Calculated properties

Hydrogen at an interstitial site (H_i) in tetragonal Ag2BeSnS4 (space group No. 82) was studied in r2SCAN with HSE06 band edges, where its unpaired electron number in the q = +1 state equals 0.00, its unpaired electron number in the q = 0 state equals 1 and its unpaired electron number in the q = -1 state equals 0.00.
Within r2SCAN with HSE06 band edges, samarium incorporated on the zinc sublattice (Sm_Zn) in rhombohedral KZn4P3 (space group No. 166) (6c site (0, 0, 0.2), most favorable growth conditions for this defect) is found to have a formation energy with the Fermi level at midgap of 1.63 eV.
trigonal AcIF2 (space group No. 164) was studied in r2SCAN+rVV10, where its exfoliation energy equals 12.1 meV/Å², its exfoliation energy equals 25 meV per atom and its exfoliation energy from a more stable stacking equals 12.3 meV/Å².
Within r2SCAN with HSE06 band edges, interstitial Ta in LaTaO4 (space group Cmc21) (in the growth that favours it most) (remark: further charges may be stable; The perfect crystal gains by a distortion that a defect or a carrier set off in another calculation, so it is probably unstable at 0 K, and these numbers are for the undistorted form) is found to have a ΔEf(q = +5) with the Fermi energy at the VBM of -17.14 eV.